DFT results

Formula & Case & Functional & Remark & Result \\
\hline
reaction Ru(acac)2(CO)2* + O* → Ru(acac)(CO)2* + CH3C(O)2CHC(CH3)O* on Ru(10-15) & acac: acetylacetonate & optB88-vdW//rev-vdW-DF2 & the same calculation in rev-vdW-DF2 missed its lab check; a much lower path may exist; DFT didn't follow the whole path & E_a relative to separately adsorbed reactants 1.42 eV \\
polar orthorhombic (Pca21) ZrO2 with Al on 6.25% of the cation sites, Y on 6.25% of the cation sites and compensating vacancies on 3.12% of the O sites & stress-free, one quasi-random Zr28Al2Y2O62 cell, single domain, axis 1 the long one and 3 along the polarization as counted from fluorite & hybrid DFT (HSE06) & not checked against measurements; a more distorted form of the stress-free polar phase is lower & piezoelectric modulus e33 -1.72 C/m²; piezoelectric modulus e31 -1.96 C/m²; piezoelectric modulus e32 -1.61 C/m²; piezoelectric modulus e15 -0.28 C/m²; piezoelectric modulus e24 0.71 C/m² \\